DFT results

Al$_2$AsSb in #21 / PBEsol / polycrystalline longitudinal sound velocity 5.141 km/s / shear sound speed (polycrystalline) 2.886 km/s / θ$_D$ from the mean sound velocity 323.5 K
In4GaAs4P in Imm2 / MACE-MPA-0 (machine-learned potential) / polycrystalline longitudinal sound velocity 4.134 km/s / shear sound speed (polycrystalline) 2.157 km/s / θ$_D$ from the mean sound velocity 237.1 K
VMnFeSn in #216 / HISS / polycrystalline longitudinal sound velocity 6.986 km/s / shear sound speed (polycrystalline) 4.118 km/s / θ$_D$ from the mean sound velocity 582.8 K
AgZnVSO$_3$ in #1 / r2SCAN / polycrystalline longitudinal sound velocity 3.703 km/s / shear sound speed (polycrystalline) 1.662 km/s / θ$_D$ from the mean sound velocity 217.6 K
Mn$_3$Si (trimanganese silicide) in #223 / PET-OMat-S (machine-learned potential) / polycrystalline longitudinal sound velocity 7.040 km/s / shear sound speed (polycrystalline) 4.090 km/s / θ$_D$ from the mean sound velocity 607.8 K
Ga$_2$Al$_2$TeSe$_5$ in #1 / PBEsol / polycrystalline longitudinal sound velocity 3.454 km/s / shear sound speed (polycrystalline) 2.038 km/s / θ$_D$ from the mean sound velocity 227.2 K
Mg$_6$TlGaN in #216 / PBEsol / polycrystalline longitudinal sound velocity 4.623 km/s / shear sound speed (polycrystalline) 2.564 km/s / θ$_D$ from the mean sound velocity 320.3 K
Y$_3$HfZr$_2$P$_6$ in #12 / PBEsol / polycrystalline longitudinal sound velocity 6.118 km/s / shear sound speed (polycrystalline) 3.542 km/s / θ$_D$ from the mean sound velocity 434.1 K
Pt$_7$Pd in #225 / EAM (force field) / polycrystalline longitudinal sound velocity 4.255 km/s / shear sound speed (polycrystalline) 1.763 km/s / θ$_D$ from the mean sound velocity 240.9 K
TiCu$_2$Al$_3$ in #6 / PBEsol / polycrystalline longitudinal sound velocity 6.390 km/s / shear sound speed (polycrystalline) 3.548 km/s / θ$_D$ from the mean sound velocity 487.4 K
Ca$_4$TeSeF$_4$ in #65 / PBEsol (remark: doubtful: it relaxed to a cell whose proportions differ from the given one's by over 8%) / polycrystalline longitudinal sound velocity 4.978 km/s / shear sound speed (polycrystalline) 2.686 km/s / θ$_D$ from the mean sound velocity 339.8 K
CsZnCdBO$_3$Cl$_2$ in #146 / PBEsol / polycrystalline longitudinal sound velocity 3.645 km/s / shear sound speed (polycrystalline) 1.785 km/s / θ$_D$ from the mean sound velocity 205.5 K
La$_4$S$_2$TeSeH$_4$ in #12 / PBEsol / polycrystalline longitudinal sound velocity 4.927 km/s / shear sound speed (polycrystalline) 2.924 km/s / θ$_D$ from the mean sound velocity 362.3 K
SiGeN$_2$ in #31 / PBEsol / polycrystalline longitudinal sound velocity 7.595 km/s / shear sound speed (polycrystalline) 4.168 km/s / θ$_D$ from the mean sound velocity 578.8 K
Sc4S7O in Cm / PBEsol / polycrystalline longitudinal sound velocity 6.469 km/s / shear sound speed (polycrystalline) 3.339 km/s / θ$_D$ from the mean sound velocity 424.6 K
Ta$_3$VNb$_2$Ru$_2$ in #69 / PBEsol / polycrystalline longitudinal sound velocity 5.344 km/s / shear sound speed (polycrystalline) 2.779 km/s / θ$_D$ from the mean sound velocity 368.8 K
MgCdZn2S3Se in Cm / PBEsol / polycrystalline longitudinal sound velocity 4.801 km/s / shear sound speed (polycrystalline) 2.351 km/s / θ$_D$ from the mean sound velocity 280.0 K
Ca$_3$Mg$_3$Ge$_2$O$_2$ in #42 / PBEsol / polycrystalline longitudinal sound velocity 6.137 km/s / shear sound speed (polycrystalline) 3.728 km/s / θ$_D$ from the mean sound velocity 470.2 K
Mg$_3$NBi in #221 / PET-OMat-S+D3(BJ) (machine-learned potential) / polycrystalline longitudinal sound velocity 5.030 km/s / shear sound speed (polycrystalline) 2.977 km/s / θ$_D$ from the mean sound velocity 384.0 K
Y$_2$Cu$_2$Sn in #65 / PBEsol / polycrystalline longitudinal sound velocity 4.381 km/s / shear sound speed (polycrystalline) 2.335 km/s / θ$_D$ from the mean sound velocity 283.7 K
Ir$_7$Al in #225 / PET-MAD-S 1.6 (machine-learned potential) / polycrystalline longitudinal sound velocity 4.842 km/s / shear sound speed (polycrystalline) 2.824 km/s / θ$_D$ from the mean sound velocity 386.0 K
ZrHf2C2 in Immm / PBEsol / polycrystalline longitudinal sound velocity 5.704 km/s / shear sound speed (polycrystalline) 3.417 km/s / θ$_D$ from the mean sound velocity 457.9 K
Mg$_3$ZnZr$_4$Bi$_4$ in #107 / PBEsol / polycrystalline longitudinal sound velocity 3.695 km/s / shear sound speed (polycrystalline) 2.020 km/s / θ$_D$ from the mean sound velocity 234.2 K
Y$_2$MnCo$_2$ in #71 / PBEsol / polycrystalline longitudinal sound velocity 4.453 km/s / shear sound speed (polycrystalline) 2.059 km/s / θ$_D$ from the mean sound velocity 268.1 K